Calculated properties

MgIrZn in Amm2 / PBEsol (remark: without LO-TO splitting) / top optical phonon: 341 cm⁻¹
La₂ZnO₄ in I4/mmm / vdW-DF2 / computed band gap: 0.7 eV
ordered BeZnTe₀.₅Se₁.₅ in Pm, -2% equibiaxial strain in (100) / LDA / computed band gap: 1.3 eV
Y₂ScRh₃Ni₃In₃ in Imm2, -0.5% equibiaxial strain in (010) / HSE12s / volume: 17 Å³ per atom